Computed values

one Ru adatom at the triangular-microfaceted B step of the Rh(111) surface was studied in transition-state theory on PBEsol (remark: the same calculation in r2SCAN+rVV10 missed its lab check on barriers; the adatom is metastable, as it's lower once it enters or rearranges the surface; functionals disagree on its spin; the prefactor is assumed, and may be tenfold off), where its push-out rate per path for descending the step at 25 °C equals 8.6e+10 s⁻¹.
the reaction Al(CH3)2* + ScI3* → Al(CH3)2I* + ScI2* on Al/Sc-terminated Al3Sc(111) was studied in rev-vdW-DF2 (remark: this method missed its lab check; the saddle is only one stage's, and another may be higher; the barrier may be too low, as DFT didn't follow the whole path; DFT didn't follow the whole path; the top lies below the separated reactants or products), where its E<sub>act</sub> vs. separately adsorbed reactants equals 0.52 eV.
Within RPBE ΔSCF on r2SCAN+rVV10 geometries, a Cl atom (bonded to 2 Ni and Al of the surface) of reacted ClF3 (split into Cl (on Al and Ni) and 3 × F (on Al)) on clean NiAl(110) surface (adsorbed at an areal density of 1.08/nm²) (remark: not checked against measurements; other products may be lower) is found to have a ΔE<sub>B</sub>(Cl 2p3/2) relative to Cl bound to 3 F in ClF<sub>3</sub>(g), with the adsorbate-free work function φ added to the Fermi-referenced E<sub>B</sub> of -8.86 eV.
Within transition-state theory on rev-vdW-DF2//r2SCAN+rVV10, dichlorobis(cyclopentadienyl)hafnium adsorbed on a full inhibitor layer of acetic acid (bound by AcOH + NH2* → C2H3O2* + NH3; 4.3 per nm²), less one molecule per cell, on amorphous Si3N4 with 4.3 NH2 and 4.3 NH per nm² (1.16 nm² cell, gas at 10 Pa) (remark: not checked against measurements; one patch of a glass that a learned potential made; the slab has a lower form; with estimated vibrations) is found to have a log10 θ<sub>eq</sub> of the intact molecule at 250 °C, neglecting reactions of -5.7.
The reaction Al (adatom) + Si (top layer) → Al (top layer) + Si (adatom) (an adatom's exchange into the top layer) on clean Si(001)-(2×1) under −1.5% biaxial strain (periodic surface cell, 2.29 nm²) was studied in transition-state theory on r2SCAN+rVV10 (remark: not checked against measurements; a lower path may exist), where its log k (base 10, s⁻¹), 400 °C equals 1.0, its log k (base 10, s⁻¹), 600 °C equals 3.7, its log k (base 10, s⁻¹), 800 °C equals 5.5 and its log k (base 10, s⁻¹), 1000 °C equals 6.7.
Within CCSD(T)//ωB97X-D3(BJ), the electron-impact fragmentation of AuCl(CO) gas into the anion AuCl⁻ and the cation CO⁺ (remark: not checked against measurements) is found to have a thermochemical onset at 0 K of 14.11 eV.
Within vdW-DF2, MoF<sub>6</sub>(ads) on clean Ru(0001) (coverage 0.99 per nm², reacted: split into MoF5 (on Ru) and F (on Ru), 1 Mo-F bond opened) (remark: the same calculation in r2SCAN+rVV10 missed its lab check; other products may be lower) is found to have a reactive adsorption energy E<sub>ads</sub> vs. gas-phase adsorbate (more negative = stronger binding) of -1.79 eV.
sodium-doped cubic rocksalt Zn<sub>0.67</sub>Mg<sub>0.33</sub>O (4.17% of cation sites) with a compensating oxygen deficiency of 2.08% of the O sites (cell and ions relaxed to zero stress, single Zn<sub>30</sub>Mg<sub>16</sub>Na<sub>2</sub>O<sub>47</sub> SQS cell) was studied in r2SCAN+rVV10, where its average Bader charge of Zn equals 1.31 e, its average Bader charge of Mg equals 1.75 e, its average Bader charge of Na equals 0.85 e and its average Bader charge of O equals -1.47 e.
Within HSE06 on r2SCAN geometries, an O atom (bonded to 1 In, 1 Ga and 2 Zn at 1.88 to 2.29 Å) in amorphous InGaZnO4 (cooled at 270 K/ps) (defect-free, quenched sample 2) (remark: such values missed their lab check; a learned potential made the glass) is found to have a ¹⁷O quadrupolar coupling constant C_Q of 4.04 MHz.
Ir on the Al site (Ir<sub>Al</sub>) in α-alumina (charge q = 0, n<sub>def</sub> = 1×10²⁰ cm⁻³) was studied in r2SCAN + T-matrix and Boltzmann transport (remark: this method missed its lab check), where its mean defect-induced phonon scattering rate at 2 THz equals 4.0 ns⁻¹, its mean defect-induced phonon scattering rate at 3 THz equals 34 ns⁻¹, its mean defect-induced phonon scattering rate at 4 THz equals 240 ns⁻¹, its mean defect-induced phonon scattering rate at 6 THz equals 200 ns⁻¹, its mean defect-induced phonon scattering rate at 8 THz equals 120 ns⁻¹ and its mean defect-induced phonon scattering rate at 12 THz equals 110 ns⁻¹.
Within r²SCAN, an O atom (bonded to 3 Ga at 1.92 to 2.03 Å) in amorphous Ga<sub>2</sub>O<sub>3</sub> (sample 2, generated by quenching, no defect introduced) (remark: such values missed their lab check; a learned potential made the glass) is found to have a ¹⁷O quadrupolar coupling constant C_Q of 3.36 MHz and an asymmetry parameter η of the electric field gradient tensor of 0.45.
atomic H adsorbed on hydroxylated monoclinic HfO2(-111), with 2.3 terminal OH and 2.3 bridging OH per nm² (coverage 0.76 per nm²) was studied in r2SCAN+rVV10 (remark: a bond of the surface opens), where its d<sub>min</sub>(H_ads-O_surf) equals 0.96 Å.
Within TASK, H_i near the o-Hf<sub>0.5</sub>Zr<sub>0.5</sub>O<sub>2</sub>(100)/a-SiO<sub>2</sub> interface (4.0 Å into the orthorhombic Hf0.5Zr0.5O2 from interface 2, bonded to 1 O at charge +1, bonded to 2 Hf + 1 Zr at charge -1) (remark: one site in one model; a metastable level in HSE06; the H stays a proton, with its electrons on the stack's own atoms; the same calculation in HSE06 missed its lab check) is found to have a trap energy above the o-Hf<sub>0.5</sub>Zr<sub>0.5</sub>O<sub>2</sub> valence band maximum, +1/0 transition of 4.66 eV and a trap energy above the o-Hf<sub>0.5</sub>Zr<sub>0.5</sub>O<sub>2</sub> valence band maximum, 0/-1 transition of 2.43 eV.
Within LAK ΔSCF on r2SCAN geometries, the nearest metal to an H on metal at an O vacancy holding one H (charge +1) in a-GaZnO (Ga:Zn = 2:1) (remark: not checked against measurements; a learned potential made the glass; some sites include a lasting rearrangement of the glass) is found to have a site-to-site variation (1σ) in the Ga 2p core-level shift across the 6 sites where the atom in question is Ga of 0.48 eV.
PF<sub>2</sub>* dissociation to PF* + F* on the IrAl(110) surface exposing both Al and Ir was studied in harmonic transition-state theory on RPBE//rev-vdW-DF2 (remark: the saddle has no imaginary mode on a rigid slab; an earlier saddle may be higher), where its log10 of the rate constant of the forward reaction in s⁻¹ at 200 °C equals 7.1, its log10 of the rate constant of the forward reaction in s⁻¹ at 300 °C equals 8.1 and its log10 of the rate constant of the forward reaction in s⁻¹ at 400 °C equals 8.8.
A C atom (bonded to H and 2 C; one of 3 alike) of intact adsorbed pyridine on adsorbate-free Si(100) with buckled Si-Si dimers in a p(2×2) arrangement (adsorbed at an areal density of 0.85/nm²) was studied in HSE06 ΔSCF on r2SCAN+rVV10 geometries (remark: not checked against measurements; less sure, as electrons probably drifted into a level that the hole pulls down), where its core-level C 1s binding-energy shift (relative to C bonded to H and 2 C in gaseous pyridine, 1.39 and 1.39 Å from its heavy neighbours) equals -0.07 eV.